ZnCdHgO3 [C2/m] / r2SCAN / Debye temperature derived from elastic moduli: 247.6 K
TlCdInBr6 [No. 149] / PBEsol / Debye temperature derived from elastic moduli: 117.0 K
Mn2CrCGe [I4/mcm] / PBEsol (remark: doubtful) / Debye temperature derived from elastic moduli: 581.5 K
ZrTa2AlC4 [No. 1] / MACE-MPA-0 (machine-learned potential) / Debye temperature derived from elastic moduli: 594.8 K